First-principles data

| Formula | Symmetry | Case | Method | Remark | Result |
|---|---|---|---|---|---|
| ScTi2NiO6 | R3 | - | revTPSS | - | electronic density of states near the Fermi level (within about 0.2 eV) 0.452 states/eV per atom; spin polarization near the Fermi level -98.22 %; maximum local spin moment 1.398 μ_B |
| Ir3Cu5 | P4mm | - | BLYP | - | electronic density of states near the Fermi level (within about 0.2 eV) 0.966 states/eV per atom |
| WCrPd4 | P4/mmm | - | DFT-r2SCAN | not the ground state; doubtful | electronic density of states near the Fermi level (within about 0.2 eV) 0.916 states/eV per atom |
| NbPt2 | Fd-3m | - | DFT-PBEsol | - | electronic density of states near the Fermi level (within about 0.2 eV) 1.101 states/eV per atom; shear modulus (VRH average) 129.9 GPa; E_VRH 335.3 GPa; elastic tensor component C11 389.6 GPa; elastic tensor component C12 205.6 GPa; elastic tensor component C44 163.7 GPa |
| Co4Ag3Al | Cm | no spin | DFT-r2SCAN | - | electronic density of states near the Fermi level (within about 0.2 eV) 1.243 states/eV per atom; energy difference ΔE relative to the calculation started from ferromagnetic (FM) order 493.8 meV per Co atom |
| CdSr2RhO5 | Immm | -1.5% biaxial strain in the (001) plane | DFT-PBEsol | - | electronic density of states near the Fermi level (within about 0.2 eV) 0.250 states/eV per atom; elastic strain energy 5.258 meV/atom; mean in-plane stress σ_∥ (positive = tensile) -3.968 GPa |
| Nb2GeSe2 | R-3m | - | vdW-DF2 | - | electronic density of states near the Fermi level (within about 0.2 eV) 0.561 states/eV per atom |
| PdNi4In | P-6m2 | - | MS-B86bl | - | electronic density of states near the Fermi level (within about 0.2 eV) 1.087 states/eV per atom; spin polarization near the Fermi level -55.56 %; maximum local spin moment 0.502 μ_B |
| Au3Cu7 | C2/m | - | LDA (VWN) | - | electronic density of states near the Fermi level (within about 0.2 eV) 0.286 states/eV per atom |
| Mg4PdZn2 | R-3m | - | DFT-HSE06 | - | electronic density of states near the Fermi level (within about 0.2 eV) 0.269 states/eV per atom |
| MgIrRhAl | F-43m | +3% biaxial strain in the (001) plane | DFT-HSE06 | - | electronic density of states near the Fermi level (within about 0.2 eV) 0.215 states/eV per atom; mean Fermi velocity ⟨v_F⟩ 11.20 10⁵ m/s |
| Fe2CrCSn | P4/mmm | - | DFT-PBEsol | - | electronic density of states near the Fermi level (within about 0.2 eV) 0.914 states/eV per atom; spin polarization near the Fermi level -10.39 %; shear modulus (VRH average) 114.4 GPa; E_VRH 287.8 GPa; elastic tensor component C11 362.8 GPa; elastic tensor component C12 69.38 GPa |